First-principles data

[DFT-LDA] Ca/Zr co-substituted wurtzite GaN with cation-site fractions of 25% Ca and 25% Zr, σ = 0, single SQS configuration, Ga₂₄Ca₁₂Zr₁₂N₄₈ (remark: the same calculation in r2SCAN+rVV10 missed its lab check): high-frequency dielectric constant perpendicular to the c axis = 6.55, ε_zz^∞ (z ∥ c) = 6.68
[r2SCAN meta-GGA] wurtzite Al0.67Sc0.33N with Gd on 12.5% of the cation sites, stress-free, one quasi-random Al26Sc16Gd6N48 cell (remark: the same calculation in r2SCAN+rVV10 missed its lab check): high-frequency dielectric constant perpendicular to the c axis = 5.37, ε_zz^∞ (z ∥ c) = 5.57
[r2SCAN+rVV10] wurtzite GaN alloyed with Sc at 41.7% of the cation sites, (0001) film, -1% biaxial strain, one Ga₂₈Sc₂₀N₄₈ SQS (remark: this method missed its lab check): high-frequency dielectric constant perpendicular to the c axis = 5.79, ε_zz^∞ (z ∥ c) = 5.98
[r2SCAN+rVV10] Mg/Hf co-substituted wurtzite AlN with cation-site fractions of 4.17% Mg and 4.17% Hf, σ = 0, single SQS configuration, Al₄₄Mg₂Hf₂N₄₈ (remark: this method missed its lab check): high-frequency dielectric constant perpendicular to the c axis = 4.33, ε_zz^∞ (z ∥ c) = 4.54
[r2SCAN meta-GGA] wurtzite Al₀.₆₇Sc₀.₃₃N alloyed with Y at 16.7% of the cation sites, (0001) film, +2% biaxial strain, one Al₂₄Sc₁₆Y₈N₄₈ SQS (remark: the same calculation in r2SCAN+rVV10 missed its lab check): high-frequency dielectric constant perpendicular to the c axis = 5.42, ε_zz^∞ (z ∥ c) = 5.68
[DFT (PBEsol)] wurtzite AlN with Zn on 25% of the cation sites and Zr on 25% of the cation sites, stress-free, one quasi-random Al24Zn12Zr12N48 cell (remark: the same calculation in r2SCAN+rVV10 missed its lab check): high-frequency dielectric constant perpendicular to the c axis = 6.30, ε_zz^∞ (z ∥ c) = 6.58
[r2SCAN meta-GGA] wurtzite GaN alloyed with Y at 33.3% of the cation sites, σ = 0, single SQS configuration, Ga₃₂Y₁₆N₄₈ (remark: the same calculation in r2SCAN+rVV10 missed its lab check): high-frequency dielectric constant perpendicular to the c axis = 5.99, ε_zz^∞ (z ∥ c) = 6.03
[DFT (PBEsol)] wurtzite GaN with Ca on 4.17% of the cation sites and Zr on 4.17% of the cation sites, stress-free, one quasi-random Ga44Ca2Zr2N48 cell (remark: the same calculation in r2SCAN+rVV10 missed its lab check): high-frequency dielectric constant perpendicular to the c axis = 6.03, ε_zz^∞ (z ∥ c) = 6.24
[DFT-LDA] wurtzite GaN alloyed with Lu at 8.33% of the cation sites, (0001) film, +1% biaxial strain, one Ga₄₄Lu₄N₄₈ SQS (remark: the same calculation in r2SCAN+rVV10 missed its lab check): high-frequency dielectric constant perpendicular to the c axis = 5.90, ε_zz^∞ (z ∥ c) = 6.02
[r2SCAN+rVV10] wurtzite Zn₀.₆₇Mg₀.₃₃O:Sn with 4.17% cation-site substitution and 4.17% of cation sites vacant for charge compensation, σ = 0, single SQS configuration, Zn₂₈Mg₁₆Sn₂O₄₈ (remark: this method missed its lab check): high-frequency dielectric constant perpendicular to the c axis = 3.64, ε_zz^∞ (z ∥ c) = 3.73
[DFT (PBEsol)] wurtzite Al₀.₇₅Sc₀.₂₅N alloyed with B at 4.17% of the cation sites, σ = 0, single SQS configuration, Al₃₄Sc₁₂B₂N₄₈ (remark: the same calculation in r2SCAN+rVV10 missed its lab check): high-frequency dielectric constant perpendicular to the c axis = 5.28, ε_zz^∞ (z ∥ c) = 5.57
[HSE06 hybrid DFT] Sr/Zr co-substituted wurtzite GaN with cation-site fractions of 4.17% Sr and 4.17% Zr, σ = 0, single SQS configuration, Ga₄₄Sr₂Zr₂N₄₈ (remark: the same calculation in r2SCAN+rVV10 missed its lab check): high-frequency dielectric constant perpendicular to the c axis = 5.26, ε_zz^∞ (z ∥ c) = 5.42
[r2SCAN+rVV10] wurtzite Al₀.₆₇Sc₀.₃₃N alloyed with La at 16.7% of the cation sites, (0001) film, -2% biaxial strain, one Al₂₄Sc₁₆La₈N₄₈ SQS (remark: this method missed its lab check): high-frequency dielectric constant perpendicular to the c axis = 5.86, ε_zz^∞ (z ∥ c) = 5.97
[r2SCAN meta-GGA] Mg/Zr co-substituted wurtzite AlN with cation-site fractions of 12.5% Mg and 12.5% Zr, σ = 0, single SQS configuration, Al₃₆Mg₆Zr₆N₄₈ (remark: the same calculation in r2SCAN+rVV10 missed its lab check): high-frequency dielectric constant perpendicular to the c axis = 4.73, ε_zz^∞ (z ∥ c) = 4.98
[DFT-LDA] Mg/Hf co-substituted wurtzite AlN with cation-site fractions of 16.7% Mg and 16.7% Hf, (0001) film, -2% biaxial strain, one Al₃₂Mg₈Hf₈N₄₈ SQS (remark: the same calculation in r2SCAN+rVV10 missed its lab check): high-frequency dielectric constant perpendicular to the c axis = 5.14, ε_zz^∞ (z ∥ c) = 5.41
[r2SCAN meta-GGA] wurtzite Al₀.₇₅Sc₀.₂₅N:Ge with 12.5% cation-site substitution and 4.17% of cation sites vacant for charge compensation, σ = 0, single SQS configuration, Al₂₈Sc₁₂Ge₆N₄₈ (remark: the same calculation in r2SCAN+rVV10 missed its lab check): high-frequency dielectric constant perpendicular to the c axis = 4.93, ε_zz^∞ (z ∥ c) = 5.13
[DFT-LDA] wurtzite Al₀.₆₇Sc₀.₃₃N:Zn (6.25% of cation sites) with compensating N vacancies (2.08% of N sites), σ = 0, single SQS configuration, Al₂₉Sc₁₆Zn₃N₄₇ (remark: the same calculation in r2SCAN+rVV10 missed its lab check): high-frequency dielectric constant perpendicular to the c axis = 5.57, ε_zz^∞ (z ∥ c) = 5.92
[DFT (PBEsol)] Li/Ta co-substituted wurtzite AlN with cation-site fractions of 16.7% Li and 16.7% Ta, σ = 0, single SQS configuration, Al₃₂Li₈Ta₈N₄₈ (remark: the same calculation in r2SCAN+rVV10 missed its lab check): high-frequency dielectric constant perpendicular to the c axis = 5.82, ε_zz^∞ (z ∥ c) = 6.39
[HSE06 hybrid DFT] wurtzite-type AlN doped with hafnium on 2.08% of the cation sites and carbon on 2.08% of the anion sites, σ = 0, single SQS configuration, Al₄₇HfCN₄₇ (remark: the same calculation in r2SCAN+rVV10 missed its lab check): high-frequency dielectric constant perpendicular to the c axis = 4.23, ε_zz^∞ (z ∥ c) = 4.45
[HSE06 hybrid DFT] wurtzite Al₀.₇₅Sc₀.₂₅N:Si with 18.8% cation-site substitution and 6.25% of cation sites vacant for charge compensation, σ = 0, single SQS configuration, Al₂₄Sc₁₂Si₉N₄₈ (remark: the same calculation in r2SCAN+rVV10 missed its lab check): high-frequency dielectric constant perpendicular to the c axis = 4.64, ε_zz^∞ (z ∥ c) = 4.83
[HSE06 hybrid DFT] Ga/Gd co-substituted wurtzite AlN with cation-site fractions of 8.33% Ga and 8.33% Gd, σ = 0, single SQS configuration, Al₄₀Ga₄Gd₄N₄₈ (remark: the same calculation in r2SCAN+rVV10 missed its lab check): high-frequency dielectric constant perpendicular to the c axis = 4.51, ε_zz^∞ (z ∥ c) = 4.63
[DFT (PBEsol)] wurtzite GaN with Mg on 16.7% of the cation sites and Ti on 16.7% of the cation sites, (0001) film at -2% biaxial strain, one quasi-random Ga32Mg8Ti8N48 cell (remark: the same calculation in r2SCAN+rVV10 missed its lab check): high-frequency dielectric constant perpendicular to the c axis = 6.26, ε_zz^∞ (z ∥ c) = 6.58
[DFT (PBEsol)] wurtzite AlN with Zn on 16.7% of the cation sites and Ti on 16.7% of the cation sites, (0001) film at 0% biaxial strain, one quasi-random Al32Zn8Ti8N48 cell (remark: the same calculation in r2SCAN+rVV10 missed its lab check): high-frequency dielectric constant perpendicular to the c axis = 5.79, ε_zz^∞ (z ∥ c) = 6.18
[r2SCAN+rVV10] wurtzite AlN alloyed with Y at 8.33% of the cation sites, (0001) film, +3% biaxial strain, one Al₄₄Y₄N₄₈ SQS (remark: this method missed its lab check): high-frequency dielectric constant perpendicular to the c axis = 4.54, ε_zz^∞ (z ∥ c) = 4.67